Simulation summary

tetragonal Rb2MgSiS4 [I-42m] by mBJ → theoretical lowest direct bandgap 4.990 eV
Be3ZnSeTe3 [Pm], +1% biaxial strain in the (100) plane by hybrid DFT (HSE06) → theoretical lowest direct bandgap 2.343 eV, strain energy 1.914 meV atom⁻¹, mean biaxial stress (tension positive) 1.336 GPa
trigonal MgCd2SSe2 [P3m1] by TASK → theoretical lowest direct bandgap 2.060 eV
triclinic AgGaP2Se5S [P1] by HSE06+D3 → theoretical lowest direct bandgap 1.809 eV
orthorhombic Rb3Ag2I5 [Immm] by HSEsol → theoretical lowest direct bandgap 3.370 eV
double perovskite Sr2AlNbO6, +4.5% [111] uniaxial strain, lateral dimensions fixed by hybrid DFT (HSE06) → theoretical lowest direct bandgap 4.309 eV
Sr4P2BrI [R-3m] by DFT (r2SCAN) → theoretical lowest direct bandgap 1.999 eV
Sn3GeO4 [Pm] by DFT (r2SCAN) → theoretical lowest direct bandgap 2.233 eV